Computed values

PBEsol on HSE06 geometries predicts that a pair made of oxygen at a substitutional site and beryllium at a substitutional site in cubic diamond (C) (charge -1, spin 1/2, about Cs symmetry, nucleus: C with 3 C at 1.48 to 1.49 Å, with the most spin) has an isotropic ¹³C hyperfine coupling constant of 118 MHz, a dipolar part of the ¹³C hyperfine interaction, (A∥ − A_iso)/2 of 71.4 MHz and a Voronoi spin population of the atom of 0.603 electrons. PBEsol on HSE06 geometries gives a pair made of a substitutional scandium impurity at the silicon site and a substitutional gallium impurity at the silicon site in 4H-SiC (4H polytype, charge -1, spin 1/2, on the hexagonal site of Si and the quasi-cubic site of Si, about Cs symmetry, nucleus: C with 3 Si at 1.82 to 1.85 Å and 1 Sc at 2.10 Å, 3.59 Å from the atom with the most spin, mean of 2 alike) an isotropic ¹³C hyperfine coupling constant of 2.06 MHz, a dipolar part of the ¹³C hyperfine interaction, (A∥ − A_iso)/2 of 4.13 MHz and a Voronoi spin population of the atom of 0.040 electrons.